compound	case	method	remark	C_Q(²H) [MHz]	EFG tensor asymmetry
amorphous InGaZnO4 (cooled at 270 K/ps)	H atom (neighbours Ga at 1.65 Å (which has 4 O), In at 2.19 Å (4 O), In at 2.28 Å (5 O); nearest O at 2.46 and 2.53 Å) at an O vacancy holding two H (charge +2; as one H on metal and a hydroxyl; the missing O was bonded to 2 In, 1 Ga and 1 Zn; nearest metals Ga at 1.7 Å, Zn at 2.2 Å, In at 2.3 Å, In at 2.3 Å and In at 3.7 Å)	LAK on r2SCAN geometries	such values missed their lab check, which had only other elements; a learned potential made the glass	0.054	0.25